First-principles data

| Crystal | Space group | Theory | Result |
|---|---|---|---|
| CeSnOS<sub>2</sub> | P4/nmm, #129 | r²SCAN | minimum Ce–O interatomic distance 2.33 Å; minimum Sn–S interatomic distance 2.54 Å |
| LiMoSiO<sub>4</sub> | Cmcm, #63 | r2SCAN+U | minimum Si–O interatomic distance 1.60 Å; minimum Li–O interatomic distance 1.90 Å; minimum Mo–O interatomic distance 2.10 Å |
| Y<sub>2</sub>RhIr<sub>3</sub>Ge<sub>4</sub> | P-4m2, #115 | r²SCAN | minimum Ir–Ge interatomic distance 2.41 Å; minimum Rh–Ge interatomic distance 2.48 Å; minimum Y–Ir interatomic distance 3.19 Å |
| rutile-type copper(II) fluoride | P4<sub>2</sub>/mnm, #136 | r2SCAN+U | minimum Cu–F interatomic distance 1.88 Å |
| Rb<sub>3</sub>NdHo<sub>2</sub>Te<sub>6</sub> | C2/m, #12 | r2SCAN+rVV10 | minimum Ho–Te interatomic distance 3.09 Å; minimum Nd–Te interatomic distance 3.17 Å; minimum Rb–Te interatomic distance 3.57 Å |
| CaLa<sub>2</sub>Rh | P6<sub>3</sub>/mmc, #194 | r²SCAN | minimum La–Rh interatomic distance 2.86 Å; first-neighbor distance r(Ca–Ca) 4.11 Å |
| AgAl<sub>4</sub> | R-3m, #166 | r²SCAN | minimum Ag–Al interatomic distance 2.82 Å; first-neighbor distance r(Al–Al) 2.82 Å |
| Li<sub>2</sub>YSbS<sub>4</sub> | Imma, #74 | r²SCAN | minimum Li–S interatomic distance 2.72 Å; minimum Y–S interatomic distance 2.73 Å; minimum Sb–S interatomic distance 2.74 Å |